According to r²SCAN+rVV10, a gain peak (mostly the antisymmetric N-H stretch of weakly hydrogen-bonded NH2 bonded to Si) in the infrared difference spectrum (after less before, reacting groups only, field normal to the surface, 20 cm-1 line width) of the step N-HfCl3* + N2H4 → N-HfCl2(NHNH2)* + HCl (earlier: HfCl4 binds at N-H and loses Cl as HCl) on NH2/NH-terminated β-Si3N4(0001) (6.0 NH2 nm⁻², 6.0 NH nm⁻²) (1.5 nm² cell) (remark: such values missed their lab check in r2SCAN+rVV10; the product may have lower forms) has a harmonic normal-mode frequency of 3604 cm⁻¹.
According to DD-PBE0 on HSE06 geometries, a zinc–iron defect pair (Zn_Ga–Fe_Ga) in wurtzite GaN [P63mc, No. 186] (charge -1, spin 5/2, about Cs symmetry, nucleus: N with 2 Ga at 1.91 Å, 1 Fe at 1.92 Å and 1 Zn at 2.03 Å, 1.92 Å from the atom with the most spin) (remark: the sign means little, as η is near 1) has a CQ(¹⁴N) of 0.72 MHz.
At the rev-vdW-DF2 level, CdCl2 on GaSe (antiparallel heterobilayer, AbbA CbA stacking) (sites lettered from the bottom, anions in capitals, strained to a common lattice) (remark: not checked against measurements; sensitive to the choice of valence shells) shows a stacking energy relative to AbbA BaC of -1.52 meV per unit cell and a van der Waals gap (distance between facing atomic planes) of 3.093 angstrom.
According to LAK with a full core hole on r²SCAN geometries, an O atom (neighbours Zn at 1.93 Å (which has 4 O), Zn at 2.00 Å (4 O), In at 2.10 Å (5 O), Zn at 2.16 Å (5 O); 2.53 Å from the defect) at an O vacancy (charge +2; the missing O was bonded to 3 In and 2 Zn; nearest metals In at 2.5 Å, In at 2.5 Å, Zn at 2.5 Å, In at 2.6 Å and Zn at 2.7 Å) in amorphous In-Zn oxide (In:Zn = 1:5) (remark: such values missed their lab check; a learned potential made the glass) has a ΔE_onset (O K-edge XAS, relative to the same atom without the defect) of -0.51 eV and a shift in the center of gravity of the O K-edge absorption relative to the same atom without the defect of -0.22 eV.
According to HSE06 ΔSCF on r²SCAN+rVV10 geometries, a C atom (in C2H8N, which has no bond to the surface; bonded to 3 H and N; one of 2 alike) of reacted HNMe2 (turned into C2H8N (with H from the slab, with no bond to the surface)) on hydroxylated α-Al2O3(0001), with 5.1 terminal OH and 5.1 bridging OH per nm² (coverage 0.73 per nm²) (remark: other products may be lower) has a C 1s BE (vs. E_vac of the adsorbate-free surface, one-point calibration to experiment) of 292.65 eV.
At the rev-vdW-DF2 level, SiHI2 at Ni-terminated Ni2Si(100) (δ phase, b < a < c axis convention) precovered by 5.7 CO per nm² (1.05 nm² cell) (remark: this method missed its lab check on clean surfaces; the layer rearranges into a higher form than its reference, and a lower one may exist) shows a formation energy referenced to gas-phase HI, SiH4 and H2 of -3.12 eV.
At the PBEsol ΔSCF on r²SCAN+rVV10 geometries level, a surface O atom (bonded to W of the adsorbate; accepting an H bond from O; 0.7 Å above the adsorbate-free surface's top heavy atom) beside the adsorbed product of the step O-H* + WCl5 → O-WCl4* + HCl on hydroxylated m-HfO2(-111) slab with 2.3 singly coordinated and 2.3 bridge-bonded OH groups per nm² of surface (coverage 0.76 per nm²) (remark: its lab check passed, but had no case like this; the product may have lower forms) shows an O 1s BE (vs. E_vac of the adsorbate-free surface, one-point calibration to experiment) of 536.30 eV and a binding energy offset of the oxygen 1s photoemission peak from the substrate's own peak of 0.95 eV.
According to HSE06 hybrid DFT, Y on Zr's site in ZrO2 [P42/nmc] (with the pure elements as reservoirs) (remark: a hybrid suits this metal reservoir poorly; not checked against measurements) has a defect formation energy of the +1 charge state for EF at the valence band edge of 0.41 eV.
According to LAK on r²SCAN geometries, an O atom (of a hydroxyl; neighbours In at 2.14 Å (which has 6 O), In at 2.40 Å (5 O); H at 0.988 Å; 0.99 Å from the defect) at an O vacancy holding two H (charge +2; as one H on metal and a hydroxyl; the missing O was bonded to 2 In and 1 Ga; nearest metals Ga at 1.8 Å, In at 2.3 Å, In at 2.4 Å, Zn at 3.4 Å and Zn at 3.7 Å) in amorphous In-Ga-Zn oxide (In:Ga:Zn = 5:1:6) (remark: such values missed their lab check; a learned potential made the glass; the sign means little, as η is near 1) has a ¹⁷O C_Q of 4.99 MHz and a quadrupolar asymmetry parameter ηQ of 0.96.
According to ωB97M-V/SMD//B3LYP-D4 with no outer waters and a literature proton hydration energy, the aqueous equilibrium [Bi(C2H5O7P2)(H2O)4] + H2O ⇌ [Bi(C2H5O7P2)(OH)(H2O)4]⁻ + H⁺ (ligand, in any protonation state: 1-hydroxyethane-1,1-diphosphonate) (remark: this method missed its lab check; the method's mean absolute error on like measurements is 4.1 log units) has a pKa value at 25 °C of 3.9 and a standard Gibbs free energy change for the reaction at 25 °C of 22.1 kJ mol⁻¹.
According to HSE06 on r²SCAN geometries, N on Si's site at the perfect 60° dislocation in Si [Fd-3m] (Burgers vector 1/2⟨110⟩, line along ⟨110⟩, glide plane (111), core structure: glide set, with a 5/7 ring and its core atoms paired along the line, one defect per 15.4 Å of line) (remark: the same calculation in r2SCAN missed its lab check) has an Eb to the dislocation (q = 0, Eb > 0 attractive) of 2.18 eV and an Eb to the dislocation (q = +1, Eb > 0 attractive) of 2.02 eV.
According to r2SCAN meta-GGA, an O atom (bonded to 1 In and 2 Ga; 3.00 Å from the defect) at an O vacancy (charge 0; the missing O was bonded to 2 Ga and 1 Zn; nearest metals Ga at 1.5 Å, Ga at 1.6 Å, Zn at 1.9 Å, Ga at 3.5 Å and Zn at 3.5 Å) in amorphous In-Ga-Zn oxide (In:Ga:Zn = 1:3:2) (remark: not checked against measurements; a learned potential made the glass; with the core hole its sign may differ) has an O 1s binding energy shift in the initial-state approximation, relative to the O mean in the pristine film of 0.36 eV and a defect-induced initial-state shift in the O 1s binding energy of the same atom of -0.16 eV.
At the rev-vdW-DF2 level, Al(CH3)F(ads) → Al(CH3)(ads) + F(ads) over Al(CH3)-precovered (6.9 per nm²) Al/Rh-terminated RhAl(110) (1.01 nm² cell) (remark: this method missed its lab check on clean surfaces' barriers; the saddle has no imaginary mode on a rigid slab; the surface itself rearranges; the layer rearranges into a higher form than its reference, and a lower one may exist) shows a ΔΔE_TS (covered − clean, each vs. gas phase) of 2.24 eV.
At the r²SCAN+rVV10 level, antipolar orthorhombic (Pbca) ZrO2 with Zn on 3.12% of the cation sites and compensating vacancies on 1.56% of the O sites (clamped to the polar phase's (001) plane at 0% biaxial strain, in its own lowest orientation, one quasi-random Zr31ZnO63 cell) (remark: not checked against measurements) shows a shortest pseudocubic lattice parameter of 5.037 angstrom, an intermediate axis length of the pseudocubic unit cell of 5.058 angstrom and a longest edge of the pseudocubic cell of 5.264 angstrom.
According to ωB97X-D3(BJ), the protonolysis reaction Ti(CH3)Cl3 + (CH3)3CNH2 → Ti((CH3)3CNH)Cl3 + CH4 in the gas phase has a length of the newly formed Ti–N bond in the first product of 1.82 angstrom, a Ti–N Mayer bond order in the first product (new bond) of 1.28, a Hirshfeld stockholder charge on the first product's titanium atom of 0.44 e, a new H–C bond length in the second product of 1.10 angstrom and a Mayer bond index for the H-C bond formed in the second product of 1.00.
At the HSE06 on r²SCAN+rVV10 geometries level, zinc blende AlN with Fe on 16.7% of the cation sites (stress-free, one quasi-random Al40Fe8N48 cell) (remark: not checked against measurements; an electronic state is unsure) shows a relative energy with respect to the wurtzite phase of 48.4 meV per formula unit.